First-principles data

tetragonal Ti8Sn [I4/mmm, No. 139], neutral antisite Sn on the Ti sublattice (Sn_Ti) (next to 1 Sn and 11 Ti), 27-atom cell / DFT-HSE06 / electronic density of states near the Fermi level (within about 0.4 eV): 0.763 states/eV per atom
triclinic AuGaTe3 [P-1, No. 2], (110) face, 13.3 Å film / DFT (LDA) (remark: doubtful) / work function φ: 5.30 eV
α-TiAu, As atom occupying a Ti lattice site (As_Ti), 1 in 16 / DFT-HSE06 / electronic density of states near the Fermi level (within about 0.4 eV): 0.373 states/eV per atom
trigonal BeCdZnTe3 [P3m1, No. 156] / mBEEF / orientationally averaged effective hole mass (harmonic average): 0.305 m0